Computed values

## titanium disilicide (TiSi₂) [Fddd, no. 70], solute Ni atoms, rich limits set by the pure elements or spontaneous vacancies, ignoring other compounds
RPBE on r2SCAN geometries results
remark: not checked against measurements
Q_int (equilibrium, Ti-rich, from the most stable site): 2.02 eV
Q_int (equilibrium, Si-rich, from the most stable site): 1.82 eV

## Ta₄N₃ [I4/mmm, no. 139], solute Mo atoms, an ordered alloy, rich limits set by the pure elements or spontaneous vacancies, ignoring other compounds
r2SCAN results
remark: not checked against measurements; this route is in doubt
Q_int (equilibrium, Ta-rich, from the most stable site): 10.15 eV
Q_int (equilibrium, N-rich, from the most stable site): 10.44 eV

## WSi2 [I4/mmm], dissolved Na, rich limits set by the pure elements or spontaneous vacancies, ignoring other compounds
r2SCAN results
remark: not checked against measurements; may not be converged with the cell's size; this route is in doubt
Q_int (equilibrium, W-rich, from the most stable site): 7.49 eV
Q_int (equilibrium, Si-rich, from the most stable site): 7.03 eV

## diniobium nitride (Nb₂N) [P3̄1m, no. 162], solute W atoms, rich limits set by the pure elements or spontaneous vacancies, ignoring other compounds
r2SCAN results
remark: not checked against measurements; a lower, disordered structure isn't counted; this route is in doubt
Q_int (equilibrium, Nb-rich, from the most stable site): 7.47 eV
Q_int (equilibrium, N-rich, from the most stable site): 9.05 eV

## tantalum carbide (TaC) [Fm3̄m, no. 225], solute Si atoms, rich limits set by the pure elements or spontaneous vacancies, ignoring other compounds
r2SCAN results
remark: not checked against measurements
Q_int (equilibrium, Ta-rich, from the most stable site): 7.74 eV
Q_int (equilibrium, C-rich, from the most stable site): 8.37 eV

## titanium nitride (TiN) [Fm3̄m, no. 225], solute Cu atoms, rich limits set by the pure elements or spontaneous vacancies, ignoring other compounds
optB86b-vdW on r2SCAN geometries results
remark: not checked against measurements
Q_int (equilibrium, Ti-rich, from the most stable site): 5.56 eV
Q_int (equilibrium, N-rich, from the most stable site): 7.51 eV

## zirconium nitride (ZrN) [Fm3̄m, no. 225], solute Mo atoms, rich limits set by the pure elements or spontaneous vacancies, ignoring other compounds
PBEsol on r2SCAN geometries results
remark: not checked against measurements
Q_int (equilibrium, Zr-rich, from the most stable site): 8.59 eV
Q_int (equilibrium, N-rich, from the most stable site): 11.56 eV

## titanium carbide (TiC) [Fm3̄m, no. 225], solute W atoms, rich limits set by the pure elements or spontaneous vacancies, ignoring other compounds
r2SCAN results
remark: not checked against measurements; a lower, disordered structure isn't counted; this route is in doubt
Q_int (equilibrium, Ti-rich, from the most stable site): 11.11 eV
Q_int (equilibrium, C-rich, from the most stable site): 11.91 eV